## orthorhombic PtSi, dilute solid solution of aluminum
DFT (r2SCAN) results
remark: it replaces Si; with a chemical potential of -0.44 eV for the replaced atom
ΔH_sol (elemental solute reference): -1.55 eV

## Cu2ZnGeTe4 (space group I-42m), dilute B solute on Ge's site
r2SCAN+rVV10 results
remark: with a chemical potential of -0.14 eV for the replaced atom
ΔH_sol (elemental solute reference): 0.91 eV

## Co2B (space group I4/mcm), dilute magnesium on the cobalt site (Mg_Co)
DFT (r2SCAN) results
remark: with a chemical potential of 0.0 eV for the replaced atom
ΔH_sol (elemental solute reference): 0.85 eV

## YSi2 (space group P6/mmm), dilute Nb solute
DFT (r2SCAN) results
remark: it replaces Si; with a chemical potential of 0.0 eV for the replaced atom
ΔH_sol (elemental solute reference): 0.62 eV

## Ti2CN (space group P4/mmm), dilute solid solution of aluminum
DFT (r2SCAN) results
remark: it replaces Ti; with a chemical potential of -2.06 eV for the replaced atom
ΔH_sol (elemental solute reference): -0.02 eV

## B20 CoSi, dilute boron on the silicon site (B_Si)
DFT (r2SCAN) results
remark: with a chemical potential of -0.96 eV for the replaced atom
ΔH_sol (elemental solute reference): 0.67 eV

## Y3Ge4 (space group Cmcm), dilute solid solution of phosphorus
DFT (r2SCAN) results
remark: it replaces Ge; with a chemical potential of -0.22 eV for the replaced atom
ΔH_sol (elemental solute reference): -1.28 eV

## NbN (space group Fm-3m), dilute Te solute
DFT (r2SCAN) results
remark: it replaces N; with a chemical potential of -1.78 eV for the replaced atom
ΔH_sol (elemental solute reference): 6.01 eV

## Nb4N5 (space group I4/m), dilute O solute on N's site
DFT (r2SCAN) results
remark: with a chemical potential of -0.08 eV for the replaced atom
ΔH_sol (elemental solute reference): -2.10 eV

## Ti7TaN8 (space group Fm-3m), dilute solid solution of copper
DFT (r2SCAN) results
remark: it replaces Ta; with a chemical potential of -1.56 eV for the replaced atom
ΔH_sol (elemental solute reference): 1.22 eV

## LaRhSn2 (space group Cmcm), dilute solid solution of manganese
DFT (r2SCAN) results
remark: it replaces Rh; with a chemical potential of -1.02 eV for the replaced atom
ΔH_sol (elemental solute reference): 0.38 eV

## Pt (space group Fm-3m), dilute solid solution of antimony
DFT (r2SCAN) results
remark: it replaces Pt
ΔH_sol (elemental solute reference): -0.67 eV
enthalpy of dissolution per solute atom at saturation: 0.38 eV
solute relaxation volume: 4.4 Å³ per solute atom
strongest impurity–vacancy binding energy (vacancy on a neighbouring site): 0.33 eV

## β1-Cu3Al, dilute solid solution of iridium
DFT (r2SCAN) results
remark: it replaces Cu; with a chemical potential of -0.06 eV for the replaced atom
ΔH_sol (elemental solute reference): -0.76 eV

## Mn2CoAl (space group F-43m), dilute solid solution of silicon
DFT (r2SCAN) results
remark: it replaces Al; with a chemical potential of -0.56 eV for the replaced atom
ΔH_sol (elemental solute reference): -0.61 eV

## A15 W, dilute solid solution of ruthenium
DFT (r2SCAN) results
remark: it replaces W
ΔH_sol (elemental solute reference): -0.02 eV
solute relaxation volume: -2.8 Å³ per solute atom
strongest impurity–vacancy binding energy (vacancy on a neighbouring site): 0.22 eV

## Cu3Au-type Ni3Pt, dilute solid solution of aluminum
DFT (r2SCAN) results
remark: it replaces Ni; with a chemical potential of -0.05 eV for the replaced atom
ΔH_sol (elemental solute reference): -1.90 eV

## θ-TaN (space group P-6m2), dilute Mn solute
DFT (r2SCAN) results
remark: it replaces Ta; with a chemical potential of -1.59 eV for the replaced atom
ΔH_sol (elemental solute reference): 0.45 eV

## Fe3C-type Pt3Si, dilute solid solution of silver
DFT (r2SCAN) results
remark: it replaces Si; with a chemical potential of -2.41 eV for the replaced atom
ΔH_sol (elemental solute reference): 0.42 eV

## VCr2C (space group Cmcm), dilute O solute on C's site
DFT (r2SCAN) results
remark: with a chemical potential of -0.01 eV for the replaced atom
ΔH_sol (elemental solute reference): -0.21 eV

## Re3As7 (space group Im-3m), dilute solid solution of silicon
DFT (r2SCAN) results
remark: it replaces As; with a chemical potential of 0.0 eV for the replaced atom
ΔH_sol (elemental solute reference): -0.92 eV

## BaAu3Ge (space group P4/nmm), dilute solid solution of silicon
DFT (r2SCAN) results
remark: it replaces Ge; with a chemical potential of -0.31 eV for the replaced atom
ΔH_sol (elemental solute reference): -0.49 eV

## TaRu7 (space group P-6m2), dilute solid solution of manganese
DFT (r2SCAN) results
remark: it replaces Ta; with a chemical potential of -1.07 eV for the replaced atom
ΔH_sol (elemental solute reference): -0.13 eV

## WCo7 (space group P-6m2), dilute solid solution of manganese
DFT (r2SCAN) results
remark: it replaces W; with a chemical potential of 0.0 eV for the replaced atom
ΔH_sol (elemental solute reference): -0.67 eV

## hexagonal Mn3Sn, dilute solid solution of scandium
DFT (r2SCAN) results
remark: it replaces Mn; with a chemical potential of 0.0 eV for the replaced atom
ΔH_sol (elemental solute reference): -0.66 eV